Calculated properties

1. In2Ga2Te2SeS, 2D slab: PBEsol (remark: doubtful: it includes the strain energy of another functional's geometry) mixing energy relative to isostructural In4Te2SeS and Ga4Te2SeS sheets 7.313 meV/atom